Computed values

crystal & space group & case & theory & remark & highest zone-center phonon [cm⁻¹] \\
\hline
rhombohedral Zr3BN & R32 & - & DFT (PBEsol) & without LO-TO splitting & 577 \\
CsCl-type TiRu & - & -1.5% uniaxial deformation along [111] & HSE06 hybrid DFT & without LO-TO splitting & 243 \\
monoclinic La2In3Sn & Cm & - & DFT (PBEsol) & without LO-TO splitting & 162 \\
monoclinic Ba2Sc2O5 & C2/m & - & r2SCAN meta-GGA & without LO-TO splitting & 614 \\